Calculated properties

According to SevenNet-0 (machine-learned potential), CoPd2NiGe4 (Pm) (-0.75% axial strain in the [001] direction) (remark: doubtful: it relaxed to a cell whose proportions differ from the given one's by over 8%) has a strain-induced change in total energy of 0.157 meV per atom and a stress along the uniaxial loading direction (positive for tension) of -0.445 GPa. According to PBEsol, TiSi2O6 (C2) has a density ρ of 2.529 g/cm³, a ⟨d_NN⟩ of 1.642 Å, a unit-cell parameter a of 9.376 Å, a unit cell dimension b of 4.945 Å, a cell length c of 5.667 Å and a lattice angle β of the conventional cell of 91.38 degrees. At the PBE level, HfMoCN (P3m1) (biaxially strained by -2% in the (0001) plane) shows a N(E) within ~0.2 eV of E_F of 0.349 states/eV per atom and a Fermi-surface average of v_F of 3.654 10⁵ m/s. At the revPBE level, rock-salt hafnium(III) nitride (Fm-3m) (remark: doubtful) shows a Fermi-surface average of v_F of 10.52 10⁵ m/s.